Computed values

Calculations on CdNb2O6 (cadmium metaniobate) (#60) with HSE06 yield a calculated bandgap energy of 3.37 eV.
With ensemble Monte Carlo (on r2SCAN's valleys corrected by HSE06), we obtain for beta-platinum(IV) oxide a Monte Carlo electron mobility along the field of 67 cm²/(V s), a mean electron energy ⟨E⟩ (F = 20 kV/cm) of 0.041 eV, an average electron velocity over the first 50 nm at 20 kV/cm of 0.11 10⁷ cm/s and an electron drift velocity under an applied field of 20 kV/cm of 0.118 10⁷ cm/s.
Calculations on Mg2CdZnO4 (#121) (temperature: 300, mass of: Mg, mass: 65.4) with Boltzmann equation in r2SCAN, with Mg's mass set to 65.4 yield a coherence fraction κC/(κP + κC) at 300 K from r2SCAN BTE calculations with one element's mass modified of 0.88 %, a four-phonon scattering fraction for heat-carrying modes at 300 K from the Boltzmann transport equation with r2SCAN and an altered atomic mass for one element of 7.5 %, a κ-weighted median phonon MFP at 300 K with mass substitution on one element (Boltzmann transport, r2SCAN meta-GGA) of 85.1 nm, a lattice thermal conductivity along the a axis at 300 K from the Boltzmann transport equation in r2SCAN with the atomic mass of one element changed of 21.57 W/m-K, a phonon thermal conductivity along the b axis at T = 300 K from r²SCAN Boltzmann transport calculations with the mass of one atomic species modified of 21.57 W/m-K and a c-axis lattice thermal conductivity at 300 K from the Boltzmann transport equation in r2SCAN with the atomic mass of one element altered of 16.43 W/m-K.
With HSE06, we obtain for MgHg4Te5 (#160) (remark: without spin-orbit coupling) a calculated bandgap energy of 0.31 eV.
With r2SCAN+rVV10, we obtain for Li4Ba3As4 (#71) a shear modulus μ of 29 GPa and a tensile modulus of 70 GPa.
With HSE06, we obtain for Na3HfNbSi3O12 (Cc) a calculated bandgap energy of 4.93 eV.
With PBEsol, we obtain for ErCoC (P42/mmc) a shear modulus μ of 66 GPa and a tensile modulus of 173 GPa.
With r²SCAN, we obtain for the (11-20) face of Rb2IrN2 (#164) an E_surf of 0.29 J/m2.
Calculations on chalcopyrite MgSnAs2 (#122) with at 0 K, r2SCAN+rVV10 yield a largest clamped electro-optic coefficient of 4.37 pm/V, a maximum n³r (clamped) of 130.0 pm/V and a clamped n³r/ε in the optimal direction (ε parallel to the applied field) of 10.87 pm/V.
With PBEsol, we obtain for AuTl8 (#139) a net spin moment of 0.00 μB per atom.
With r2SCAN+rVV10, we obtain for SbS2 (#4) a lattice thermal conductivity along the most conductive direction at 300 K (BTE, r2SCAN) of 1.86 W/m-K.
Calculations on BiIrSe (#198) (temperature: 300) with Boltzmann equation in PET-MAD, on a structure that the potential relaxed and DFT didn't yield a mean LTC at 300 K (phonon Boltzmann equation, machine-learned force field) of 14.22 W/m-K, a κph at 300 K along the most thermally conductive direction, from the BTE using a machine learning potential (MLP) of 14.22 W/m-K, a lowest directional lattice thermal conductivity at 300 K from the Boltzmann transport equation with a machine-learning interatomic potential of 14.22 W/m-K, a κL,max/κL,min at 300 K (MLIP, BTE) of 1.00, a κL,avg (300 K, isotopically pure, BTE, MLIP) of 14.32 W/m-K and a mean relative phonon linewidth at 300 K (BTE, machine-learning potential) of 0.29 %.